DFT results

1. Co4PdMn intermetallic (space group Cm): DFT-PBEsol (remark: doubtful) average distance from the Mn site to its 12 nearest neighbors 2.488 Å
2. Fe2Mn5Ni3 intermetallic (space group C2/m), at the lattice parameters of Fe2Pt5Ni3: DFT-PBEsol average distance from the Mn site to its 12 nearest neighbors 2.673 Å
3. Mn2Pt2Ni7 intermetallic (space group C2/m): DFT-PBEsol average distance from the Mn site to its 12 nearest neighbors 2.521 Å
4. Mn2PtCu8 (space group C2/m): DFT-r2SCAN (remark: not the ground state) average distance from the Mn site to its 12 nearest neighbors 2.621 Å
5. NiAgMn3 intermetallic (space group Cm): DFT-PBEsol average distance from the Mn site to its 12 nearest neighbors 2.708 Å